DFT results

## BiBa2Br [R-3m, no. 166]
r²SCAN+rVV10, averaged at 300 K results
mean hole mass: 1.69 mₑ

## CsYTe2 [P3m1]
r²SCAN+rVV10, averaged at 300 K results
mean hole mass: 0.66 mₑ

## AgCs2SbI6 [I4/m, no. 87]
r²SCAN+rVV10, averaged at 300 K results
mean hole mass: 0.35 mₑ

## Mg5SrSb2As2 [P-3m1, no. 164]
r²SCAN+rVV10, averaged at 300 K results
mean hole mass: 1.11 mₑ

## příbramite (CuSbSe2) [Pnma]
r²SCAN+D4, averaged at 300 K results
mean hole mass: 0.46 mₑ

## Mg4Li2O5 [P-3m1, no. 164]
a calculation of effective masses (r²SCAN on HSE06's structure, without spin-orbit coupling) results
mean hole mass: 3.01 mₑ
density-of-states mass of the electrons: 0.42 mₑ
electron mass in the lightest direction: 0.42 mₑ
electron mass in the heaviest direction: 0.45 mₑ
electrons' distance to the next band at their edge: 1.60 eV
density-of-states mass of the holes: 5.26 mₑ

## LiNbO3-type SnMgO3
r²SCAN, averaged at 300 K results
mean hole mass: 2.99 mₑ

## ZnYNaSe3 [R3m, no. 160]
r²SCAN+rVV10, averaged at 300 K results
mean hole mass: 0.83 mₑ

## Mn4Se3S [Pmm2, no. 25]
r²SCAN+rVV10, averaged at 300 K results
mean hole mass: 0.42 mₑ

## TlSbS2 [C2/c, no. 15]
r²SCAN+rVV10, averaged at 300 K results
mean hole mass: 0.58 mₑ

## MnNaAs [P4/nmm, no. 129]
r²SCAN+rVV10, averaged at 300 K results
mean hole mass: 0.66 mₑ

## Cd2CaSb2 [P-3m1, no. 164]
r²SCAN+rVV10, averaged at 300 K results
mean hole mass: 0.29 mₑ